Simulation summary

According to BEEF-vdW on rev-vdW-DF2 geometries, an ordered monolayer of the amine C4H11N (R-NH2 → RNH2*, R = butyl) on bare (1$\bar{1}$02)-oriented α-Al$_{2}$O$_{3}$ substrate (Γ = 2.74 molecules nm⁻², 2/cell) (remark: not checked against measurements) has an energy of reaction per attached molecule starting from the unfunctionalised substrate and the gas (negative if downhill) of -1.60 eV.
At the r²SCAN+rVV10 on rev-vdW-DF2 geometries level, an ordered monolayer of the carboxylic acid C7H6O2 (R-COOH → RCOO* + ½ H2, R = phenyl) on adsorbate-free Rh(111) surface (Γ = 4.6 molecules nm⁻², 2/cell) (remark: not checked against measurements) shows an energy of reaction per attached molecule starting from the unfunctionalised substrate and the gas (negative if downhill) of -1.40 eV and a φ (uncoated substrate) of 5.25 eV.
At the r²SCAN+rVV10 on rev-vdW-DF2 geometries level, an ordered monolayer of the phosphonic acid C2H7O3P (R-PO(OH)2 → RPO3H* + ½ H2, R = ethyl) on bare Ag(111) (3.47 molecules per nm², 1 per cell) (remark: not checked against measurements) shows an energy of reaction per attached molecule starting from the unfunctionalised substrate and the gas (negative if downhill) of -1.46 eV and a φ (uncoated substrate) of 4.56 eV.
At the optB88-vdW on rev-vdW-DF2 geometries level, an ordered monolayer of the thiol C11H22S (R-SH → RS* + H*, R = undec-10-enyl, H* on a surface anion) on bare rutile SnO2(110) (2.33 molecules per nm², 1 per cell) (remark: not checked against measurements; sensitive to the slab's thickness) shows an energy of reaction per attached molecule starting from the unfunctionalised substrate and the gas (negative if downhill) of -3.13 eV.
At the r²SCAN+rVV10 on rev-vdW-DF2 geometries level, an ordered monolayer of the phosphonic acid C8H19O3P (R-PO(OH)2 → RPO3* + H2, R = octyl) on adsorbate-free Al(111) surface (Γ = 4.84 molecules nm⁻², 1/cell) (remark: not checked against measurements; a thicker slab binds a little more weakly; the molecules pull a cation off the surface, and may etch it) shows an energy of reaction per attached molecule starting from the unfunctionalised substrate and the gas (negative if downhill) of -4.63 eV.
According to optB88-vdW on rev-vdW-DF2 geometries, an ordered monolayer of the thiol C6H6S (R-SH → RS* + H*, R = phenyl, H* on a surface anion) on bare tetragonal SrTiO3(001), TiO2-ended (Γ = 4.95 molecules nm⁻², 3/cell) (remark: not checked against measurements; not every molecule is bonded to the surface; protons moved, so the layer isn't quite the equation's product) has an energy of reaction per attached molecule starting from the unfunctionalised substrate and the gas (negative if downhill) of -1.38 eV.
At the BEEF-vdW on rev-vdW-DF2 geometries level, an ordered monolayer of the phosphonic acid C12H11O3P (R-PO(OH)2 → RPO3H* + ½ H2, R = biphenyl-4-yl) on adsorbate-free Ta(110) surface (Γ = 3.72 molecules nm⁻², 2/cell) (remark: not checked against measurements) shows an energy of reaction per attached molecule starting from the unfunctionalised substrate and the gas (negative if downhill) of -3.12 eV and a φ (uncoated substrate) of 5.01 eV.
At the optB88-vdW on rev-vdW-DF2 geometries level, an ordered monolayer of the phosphonic acid C11H25O4P (R-PO(OH)2 → RPO3H* + H*, R = 11-hydroxyundecyl, H* on a surface anion) on clean monoclinic ZrO$_{2}$($\bar{1}$11) (Γ = 2.25 molecules nm⁻², 1/cell) (remark: not checked against measurements; protons moved, so the layer isn't quite the equation's product) shows an energy of reaction per attached molecule starting from the unfunctionalised substrate and the gas (negative if downhill) of -4.60 eV.
At the optB88-vdW on rev-vdW-DF2 geometries level, an ordered monolayer of the phosphonic acid C6H7O3P (R-PO(OH)2 → RPO3H* + ½ H2, R = phenyl) on bare RuAl(110) (3.19 molecules per nm², 2 per cell) (remark: not checked against measurements; r2SCAN+rVV10's magnetism here may be an artefact; a ring has leant over, and binds through its carbons) shows an energy of reaction per attached molecule starting from the unfunctionalised substrate and the gas (negative if downhill) of -2.50 eV.
According to BEEF-vdW on rev-vdW-DF2 geometries, an ordered monolayer of the alcohol C4H10O (R-OH → RO* + H*, R = butyl, H* on a surface anion) on bare GaN(10-10) (2.43 molecules per nm², 2 per cell) (remark: not checked against measurements) has an energy of reaction per attached molecule starting from the unfunctionalised substrate and the gas (negative if downhill) of -2.40 eV.
According to BEEF-vdW on rev-vdW-DF2 geometries, an ordered monolayer of the carboxylic acid C9H18O2 (R-COOH → RCOO* + ½ H2, R = octyl) on adsorbate-free Cu(110) surface (Γ = 4.46 molecules nm⁻², 2/cell) (remark: not checked against measurements; a thicker slab binds a little more weakly) has an energy of reaction per attached molecule starting from the unfunctionalised substrate and the gas (negative if downhill) of -1.50 eV.
At the r²SCAN+rVV10 on rev-vdW-DF2 geometries level, an ordered monolayer of the phosphonic acid C8H19O3P (R-PO(OH)2 → RPO3H* + ½ H2, R = octyl) on bare Ru(10-10) (3.49 molecules per nm², 2 per cell) (remark: not checked against measurements) shows an energy of reaction per attached molecule starting from the unfunctionalised substrate and the gas (negative if downhill) of -3.11 eV and a φ (uncoated substrate) of 4.83 eV.